Simulation summary

With DFT-PBEsol, we obtain for Al4IrCuTa4 (Amm2) a density of states within about 0.2 eV of the Fermi level of 0.502 states/eV per atom, a shear modulus (Hill average) of 78.76 GPa, a Young's modulus (Hill average) of 206.3 GPa, a Poisson's ratio (Hill average) of 0.309, a longitudinal speed of sound in a polycrystal of 4.938 km/s and a transverse speed of sound in a polycrystal of 2.594 km/s.